First-principles data

Within DFT (r2SCAN), a free-standing 2D crystal of RuPO₃ (remark: doubtful) is found to have an IP of 5.27 eV.
A free-standing 2D crystal of SnGeO₂ (uniaxially strained by +2.4% along a shortest lattice vector, transverse dimensions unchanged) was studied in DFT-PBEsol, where its IP equals 5.44 eV.
A sheet of HfPtSe2Te2 (+1.5% biaxial strain in its plane) was studied in DFT-PBEsol (remark: doubtful), where its IP equals 4.89 eV.
A free-standing 2D crystal of GeBiSbTe₄ (uniaxial strain of +3% parallel to the shortest primitive vector) was studied in DFT-PBE, where its IP equals 5.11 eV.